- In3Ga2Sb5 (Cm), neutral Sb vacancy (next to 1 Ga and 3 In), 30-atom cell, from the pure elements: HSE (remark: doubtful: it includes the strain energy of another functional's geometry) E_form 2.84 eV
- Sr3Rh2Zn (R-3c), neutral Sr(i) center, vs. pure elements, 24 atoms/cell: r2SCAN+SOC (remark: doubtful: it includes the strain energy of another functional's geometry) E_form 1.63 eV
- Y4GaTeSe2 (P2/m), neutral v(Se) center (site 2 of 2), vs. pure elements, 32 atoms/cell: HSE (remark: doubtful: it includes the strain energy of another functional's geometry) E_form 4.62 eV
- RuNi2Cu (P-6m2), neutral v(Ru) center, vs. pure elements, 36 atoms/cell: HSE (remark: doubtful: it includes the strain energy of another functional's geometry) E_form 1.31 eV
- SbAsO3, neutral v(Sb) center in a sheet, vs. pure elements, 30 atoms/cell: GGA-PBEsol E_form 4.07 eV
- actinium oxychloride (P4/nmm), neutral v(O) center, vs. pure elements, 24 atoms/cell: r2SCAN-L E_form 6.85 eV
- Y2LuScO6 (P-6m2), neutral Y(i) center, vs. pure elements, 30 atoms/cell: MACE-MPA-0+D3(BJ) (machine-learned potential) E_form 2.50 eV
- Ta5NbW3Ru3 (Pm), neutral v(Ru) center (site 1 of 3), vs. pure elements, 24 atoms/cell: r²SCAN E_form 3.27 eV
- Ga3Al3PAs5 (P1), neutral Al(i) center, vs. pure elements, 24 atoms/cell: AM05 (remark: doubtful: it includes the strain energy of another functional's geometry) E_form 2.30 eV
- In2Ga2STe5 (Cm), neutral S-on-Te antisite (next to 1 Ga and 2 In), 30-atom cell, from the pure elements: GGA-PBEsol E_form -0.54 eV
- In3Al3B2N8 (Cmm2), neutral v(N) center (site 4 of 4), vs. pure elements, 32 atoms/cell: SevenNet-0 (machine-learned potential) E_form 1.63 eV
- Ba3NbCr2O9 (P-3m1), neutral Cr vacancy, 30-atom cell, from the pure elements: r²SCAN E_form 6.46 eV
- LaIrSb (P31m), neutral Ir vacancy (next to 6 La and 3 Sb), 27-atom cell, from the pure elements: OFR2 (remark: doubtful: it includes the strain energy of another functional's geometry) E_form 0.52 eV
- TiMo2TaSi4 (Pmm2), neutral Mo(Ti) center, vs. pure elements, 32 atoms/cell: GGA-PBEsol E_form 0.97 eV
- ScBiFe2O6 (Amm2), neutral v(O) center (next to 2 Fe and 1 Sc), vs. pure elements, 30 atoms/cell: r2SCAN+rVV10 (remark: not the ground state; doubtful: it includes the strain energy of another functional's geometry) E_form 4.34 eV
- Sc4InGaN2 (P-6m2), neutral v(In) center, vs. pure elements, 32 atoms/cell: BEEF-vdW (remark: doubtful: it includes the strain energy of another functional's geometry) E_form 1.88 eV
- CaIn2SnTe4 (P2/m), neutral Te(i) center, vs. pure elements, 32 atoms/cell: r2SCAN+SOC (remark: doubtful: it includes the strain energy of another functional's geometry) E_form 1.55 eV
- ordered AlAs0.4Sb0.6 (R3m), neutral v(Al) center (site 1 of 5), vs. pure elements, 40 atoms/cell: LDA (remark: doubtful: it includes the strain energy of another functional's geometry) E_form 2.60 eV
- ordered WGe0.5Si1.5 (P21/m), neutral v(Ge) center, vs. pure elements, 24 atoms/cell: HSE (remark: doubtful: it includes the strain energy of another functional's geometry) E_form 2.50 eV
- Sr2CoAuN (P4/mmm), neutral v(Co) center, vs. pure elements, 30 atoms/cell: GGA-PBEsol E_form 2.09 eV
- GaAl3P2As2 (P3m1), neutral v(Al) center (next to 1 As and 3 P), vs. pure elements, 32 atoms/cell: GGA-PBEsol (remark: doubtful) E_form 4.51 eV
- ZrTeS4, neutral Zr-on-Te antisite in a sheet, 36-atom cell, from the pure elements: HSE (remark: doubtful: it includes the strain energy of another functional's geometry) E_form -5.73 eV
- Sr2ZrTiO6 (I4/m), neutral v(O) center (4-fold site), vs. pure elements, 30 atoms/cell: r²SCAN E_form 6.76 eV
- Ca8PdAu5 (I-4), neutral Au vacancy (site 1 of 2), 28-atom cell, from the pure elements: LDA (remark: doubtful: it includes the strain energy of another functional's geometry) E_form 1.49 eV